Computed values

| Crystal | Case | Functional | Remark | Activation energy of the forward reaction [eV] | Backward barrier [eV] | Reaction energy ΔE$_{r}$ (E$_{FS}$ − E$_{IS}$) [eV] |
|---|---|---|---|---|---|---|
| Si dangling bond back-bonded to three O atoms near the Si(111)/SiO$_{2}$ interface, model 2 | 1.2 Å into the amorphous SiO2 from interface 1, total charge 0, reaction: Si• + H2 → Si-H + H | RPBE | one path at one site in one model; the same calculation in HSE06 missed its lab check | 0.54 | 0.05 | 0.49 |